Computed values

## interstitial molecular O2 in amorphous Ga2O3, at a site beside a void where it rests at charge 0 as a triplet O2 molecule, with O bonded to no metal, and O bonded to no metal, Fermi level at the conduction band minimum, against O2 gas
r²SCAN results
remark: a learned potential made the glass; not checked against measurements, and a related check on crystals missed; without dispersion; one site in one model
E_f (q = 0): 0.48 eV
E_f (q = -1): -0.70 eV
E_f (q = -2): -1.54 eV

## B2 on Al-terminated Al3Ta(110)
r2SCAN+rVV10//rev-vdW-DF2 results
remark: the same calculation in rev-vdW-DF2 missed its lab check
formation energy referenced to gas-phase BH3 and H2: -0.49 eV

## Co(CH3CH(CH3)NC(CH2)NCH(CH3)CH3) adsorbed on Si-terminated CoSi2(111)
optB88-vdW//rev-vdW-DF2 results
remark: the same calculation in rev-vdW-DF2 missed its lab check
energy of formation from Co(s), CH4(g), NH3(g) and H2(g): 5.69 eV

## a vacancy of Ti in amorphous TiSi, mean over sites
RPBE on r2SCAN geometries results
remark: not checked against measurements; a learned potential made the glass; sites were chosen for an easy hop of the host's atom
formation energy referenced to bulk Ti: 2.14 eV

## V_O in a-In-Ga-Zn-O (In:Ga:Zn = 5:1:6), mean over 3 sites with 1 In + 1 Ga + 2 Zn around the O site, Fermi level at the conduction band minimum, against ½O2
HSE06 results
remark: a learned potential made the glass; not checked against measurements; some of its traps are shallow in r2SCAN, and may ionise in a larger cell
E_f (q = 0): 3.47 eV

## interstitial O in amorphous InGaZnO4, at a site where it rests at charge 0 as a peroxide ion, with O bonded to Ga at 1.95 Å, Ga at 2.16 Å, and O bonded to Zn at 1.99 Å, Ga at 2.03 Å, Fermi level at the conduction band minimum, against ½O2
DD-PBE0 results
remark: a learned potential made the glass; not checked against measurements, and a related check on crystals missed; a single hole may be bound too weakly; one site in one model; includes a lasting rearrangement of the glass
E_f (q = -1): 0.25 eV

## Ta((CH3)3CN)(HN(CH3)2)(N(CH3)2)(NH2) adsorbed on N-terminated ε-TaN(10-11)
RPBE//rev-vdW-DF2 results
remark: the same calculation in rev-vdW-DF2 missed its lab check
energy of formation from Ta(s), CH4(g), NH3(g) and H2(g): 5.90 eV

## CHCNC/IrAl(110) with mixed Al/Ir termination
RPBE//rev-vdW-DF2 results
remark: the same calculation in rev-vdW-DF2 missed its lab check
energy of formation from CH4(g), NH3(g) and H2(g): 6.56 eV

## substitutional F at the O site in a-InGaZnO with In:Ga:Zn = 5:1:3, at an O site originally bonded to Zn at 2.06 Å, In at 2.09 Å, In at 2.12 Å, In at 2.46 Å, Fermi level at the conduction band minimum, against ½F2 and ½O2
r²SCAN results
remark: a learned potential made the glass; not checked against measurements; one site in one model; in a larger cell the conduction band may take its electrons
E_f (q = -1): 0.39 eV

## Cl_i in a-In-Ga-O (In:Ga = 1:2), at a site where it rests at charge -1 as a chloride ion, with Cl bonded to Ga at 2.50 Å, In at 2.85 Å, In at 2.87 Å, Fermi level at the conduction band minimum, against ½Cl2
HSE06 (relaxed in HSE06) results
remark: a learned potential made the glass; not checked against measurements; one site in one model
E_f (q = -1): -0.25 eV

## cyclo-C(CHCH)CHCHCHCHCH adsorbed on Ru(10-15)
RPBE//rev-vdW-DF2 results
remark: the same calculation in rev-vdW-DF2 missed its lab check
formation energy referenced to gas-phase CH4 and H2: 8.62 eV

## N on O's site in amorphous In-Zn oxide (In:Zn = 1:3), at an O site originally bonded to Zn at 1.95 Å, Zn at 1.98 Å, Zn at 2.01 Å, In at 2.22 Å, Fermi level at the conduction band minimum, against ½N2 and ½O2
r²SCAN results
remark: a learned potential made the glass; not checked against measurements, and a related check on crystals missed; a single hole may be bound too weakly; one site in one model
E_f (q = 0): 4.56 eV

## interstitial H near the interface of HfO2/SiO2 on Si0.75Ge0.25(001) strained to Si, 0.6 Å into the amorphous SiO2 from interface 4, the lower (001) face of Si0.75Ge0.25 against SiO2, bonded to 2 Si at charge +1, bonded to 1 Si at charge -1, Fermi level at the VBM of Si0.75Ge0.25, against H2 molecules
HISS results
remark: one site in one model; a lower state of another sort isn't counted; not checked against measurements
E_f (q = 0): 1.10 eV

## F_i in a-In-Ga-O (In:Ga = 1:1), mean over sites, Fermi level at the conduction band minimum, against ½F2
HSE06 results
remark: a learned potential made the glass; not checked against measurements
E_f (q = -1): -2.98 eV

## NiSi (Pnma), neutral Si vacancy
optB86b-vdW on r2SCAN geometries results
remark: not checked against measurements
formation energy referenced to bulk Si: 1.74 eV

## MoHBr3(ads) on Mo(110)
optB88-vdW//rev-vdW-DF2 results
remark: the same calculation in rev-vdW-DF2 missed its lab check; some starts fell apart, so it may be short-lived
reaction energy of formation from solid molybdenum, gaseous HBr and gaseous H2: -5.98 eV